{"formula": "Sr4BiO7", "sg": "P2_1", "case": "T = 300 K", "xc": "DFT-r2SCAN", "lattice thermal conductivity along the a axis [W/mK]": 1.5, "κ_L,b [W/mK]": 1.4, "phonon thermal conductivity parallel to c [W/mK]": 1.6}
{"formula": "NaZnHSe", "sg": "R-3m", "case": "T = 300 K", "xc": "DFT-r2SCAN", "lattice thermal conductivity along the a axis [W/mK]": 2.3, "κ_L,b [W/mK]": 2.3, "phonon thermal conductivity parallel to c [W/mK]": 1.0}
{"formula": "LaHfNbO6", "sg": "P-31c", "case": "T = 300 K", "xc": "DFT-r2SCAN", "lattice thermal conductivity [W/mK]": 3.5, "phonon thermal conductivity of the isotopically pure crystal [W/mK]": 3.5, "lattice thermal conductivity at a grain size of 100 nm [W/mK]": 2.8, "phonon thermal diffusivity [mm²/s]": 1.5, "C_V per unit volume [MJ/(m³ K)]": 2.26, "heat-capacity-weighted phonon–phonon linewidth in per cent of frequency": 2.9}
{"formula": "NiFeSe4", "sg": "P2_1/c", "case": "T = 300 K", "xc": "DFT-r2SCAN", "lattice thermal conductivity [W/mK]": 11, "phonon thermal conductivity of the isotopically pure crystal [W/mK]": 12, "lattice thermal conductivity at a grain size of 100 nm [W/mK]": 7.8, "phonon thermal diffusivity [mm²/s]": 4.9, "C_V per unit volume [MJ/(m³ K)]": 2.25, "heat-capacity-weighted phonon–phonon linewidth in per cent of frequency": 0.40}
{"formula": "double perovskite Tb2NiMnO6", "case": "T = 300 K", "xc": "r2SCAN+U", "lattice thermal conductivity along the a axis [W/mK]": 7.1, "κ_L,b [W/mK]": 6.9, "phonon thermal conductivity parallel to c [W/mK]": 7.5}
{"formula": "w-BN", "case": "T = 600 K", "xc": "DFT-r2SCAN", "lattice thermal conductivity [W/mK]": 320, "phonon thermal conductivity of the isotopically pure crystal [W/mK]": 470, "lattice thermal conductivity at a grain size of 100 nm [W/mK]": 190, "phonon thermal diffusivity [mm²/s]": 64, "C_V per unit volume [MJ/(m³ K)]": 4.98, "heat-capacity-weighted phonon–phonon linewidth in per cent of frequency": 0.15}
{"formula": "Ti8C5", "sg": "R-3m", "case": "at 600 K", "xc": "DFT-r2SCAN", "remark": "metallic, and in good metals electrons carry most of the heat; by r2SCAN, their part is 17 W/(m K) at 300 K; the lattice part leaves out scattering by electrons, so may be too high", "lattice thermal conductivity along the a axis [W/mK]": 22, "κ_L,b [W/mK]": 22, "phonon thermal conductivity parallel to c [W/mK]": 13}
{"formula": "CrGeWO6", "sg": "P4_2nm", "case": "T = 600 K", "xc": "r2SCAN+U", "lattice thermal conductivity [W/mK]": 11, "phonon thermal conductivity of the isotopically pure crystal [W/mK]": 11, "lattice thermal conductivity at a grain size of 100 nm [W/mK]": 6.7, "phonon thermal diffusivity [mm²/s]": 3.0, "C_V per unit volume [MJ/(m³ K)]": 3.68, "heat-capacity-weighted phonon–phonon linewidth in per cent of frequency": 2.0}